Computed values

Crystal  Symmetry  Case  Method  Result
ferroelectric lithium niobate  R3c  substitutional H impurity at the O site, 1 in 24  r²SCAN  a-axis length 5.148 Å; c-axis length 13.87 Å; mean dopant–neighbour distance over the 4 closest atoms 2.175 Å; per-atom volume change ΔV/V$_0$ 0.207 %
Rh$_3$Ta$_2$(010) surface  Fdd2  9.8 Å film  GGA-PBEsol  calculated E$_g$ 0.00 eV
hexalithium uranate(10$\bar{1}$1) surface  R$\bar{3}$m  10.3 Å film  r²SCAN  calculated E$_g$ 2.40 eV
SrRh2  P63/mmc  Ag substituting for Rh (site 1 of 2), 12.5% Ag  SCAN+rVV10  density of electronic states g(E) within roughly 0.4 eV on either side of the Fermi level 0.931 states/eV per atom
Ga$_4$MgYb(11$\bar{2}$0) surface  P$\bar{6}$m2  10.9 Å film  HSE  E$_{vac}$ − E$_F$ 3.98 eV
Al$_2$Cu$_2$Pd$_3$Pt  Fmm2  -  GGA-PBEsol  incompressibility 190 GPa
monocalcium aluminate  P2$_1$/m  substitutional Mo impurity at the Ca site, 1 in 4  HSE  a-axis length 5.552 Å; b lattice parameter 3.767 Å; c-axis length 7.097 Å; per-atom volume change ΔV/V$_0$ 0.857 %
Nb5V  C2/m  Hf substituting for Nb (site 3 of 3), 1 in 20  MS-PBEl  density of electronic states g(E) within roughly 0.4 eV on either side of the Fermi level 1.409 states/eV per atom